Compound, Symmetry, Method, ΔH_mix relative to CaF₂ (Fm3̄m) and HgF₂ (Fm3̄m) [meV/atom]
Ca3HgF8, Pm-3m, mBEEF, 0.281